Simulation summary

Task: estimate the r2SCAN+rVV10 result for a free-standing (011) film of 8 cation layers cut from polar orthorhombic (Pca21) ZrO2 (polar axis c, in-plane lattice relaxed, with areas as cut, with 1 × (OH⁻ added on the positive face and H⁺ added on the negative face) per 38 Å² cell) (remark: not checked against measurements).
Answer: mean bond length in cation layer 1 (counted from the polarization's positive face) 2.087 Å, mean bond length in cation layer 2 (counted from the polarization's positive face) 2.138 Å, mean bond length in cation layer 3 (counted from the polarization's positive face) 2.150 Å, mean bond length in cation layer 4 (counted from the polarization's positive face) 2.144 Å, mean bond length in cation layer 5 (counted from the polarization's positive face) 2.142 Å and mean bond length in cation layer 6 (counted from the polarization's positive face) 2.141 Å

Q: What does r2SCAN+rVV10 give for a free-standing (100) film of 8 cation layers cut from tetragonal (P42/nmc) HfO2 (indexed on a 3.6 × 3.6 × 5.2 Å cell, with 3 HF taken up on each face per 37 Å² cell) (remark: not checked against measurements; it may have no barrier to the lower form; only metastable)?
A: The mean bond length in cation layer 1 (counted from the surface, mean of both faces) is 2.083 Å, the mean bond length in cation layer 2 (counted from the surface, mean of both faces) is 2.143 Å, the mean bond length in cation layer 3 (counted from the surface, mean of both faces) is 2.135 Å and the mean bond length in cation layer 4 (counted from the surface, mean of both faces) is 2.143 Å.

Task: estimate the r2SCAN+rVV10 result for an unsupported 8-cation-layer (101) slab cleaved from ferroelectric o-Hf$_{0.5}$Zr$_{0.5}$O$_2$ (Pca21) (polarized along c, alternating planes of hafnium and zirconium, F⁻ attached to the positive face and fluorine substituted for oxygen on the negative face, 1 of each per 37 Å²) (remark: not checked against measurements).
Answer: mean bond length in cation layer 1 (counted from the polarization's positive face) 2.065 Å, mean bond length in cation layer 2 (counted from the polarization's positive face) 2.161 Å, mean bond length in cation layer 3 (counted from the polarization's positive face) 2.152 Å, mean bond length in cation layer 4 (counted from the polarization's positive face) 2.141 Å, mean bond length in cation layer 5 (counted from the polarization's positive face) 2.138 Å and mean bond length in cation layer 6 (counted from the polarization's positive face) 2.138 Å

Task: estimate the r2SCAN+rVV10 result for a free-standing (11-20) film of 6 cation layers cut from α (corundum, R-3c) Al2O3 (indexed on a 4.8 × 4.8 × 13.0 Å cell, with 1 NH3 taken up on each face per 36 Å² cell) (remark: not checked against measurements).
Answer: mean bond length in cation layer 1 (counted from the surface, mean of both faces) 1.870 Å, mean bond length in cation layer 2 (counted from the surface, mean of both faces) 1.899 Å and mean bond length in cation layer 3 (counted from the surface, mean of both faces) 1.899 Å

Task: estimate the r2SCAN+rVV10 result for a free-standing (0001) film of 4 cation layers cut from layered hexagonal (P63/mmc) GaN (indexed on a 3.3 × 3.3 × 4.7 Å cell, bare) (remark: not checked against measurements).
Answer: mean bond length in cation layer 1 (counted from the face with the higher vacuum level) 1.934 Å, mean bond length in cation layer 2 (counted from the face with the higher vacuum level) 1.942 Å, mean bond length in cation layer 3 (counted from the face with the higher vacuum level) 1.942 Å and mean bond length in cation layer 4 (counted from the face with the higher vacuum level) 1.933 Å